According to r2SCAN+rVV10, one Ne atom on free-standing monolayer h-BN with a triangular nine-atom hole (six B and three N) whose 9 rim atoms each carry one H (at the transition state for passing through) has an average in-plane outward relaxation of the nearest H atoms away from the guest of 0.02 Å. According to r2SCAN+rVV10, one Ne atom on free-standing monolayer 1H-WS2 with two S vacancies, one in each face and as close as they can be (at the transition state for passing through) (remark: bonds of the sheet break open; new bonds form within the sheet) has a pore expansion ⟨Δr∥⟩ (mean in-plane displacement of the nearest atoms, positive away from the guest) of 1.60 Å. At the rev-vdW-DF2 level, an isolated He atom on free-standing pristine single-layer 1H-TaS₂ (at the penetration transition state) shows an average in-plane outward relaxation of the nearest S atoms away from the guest of 0.26 Å and an average in-plane outward relaxation of the nearest Ta atoms away from the guest of 0.11 Å.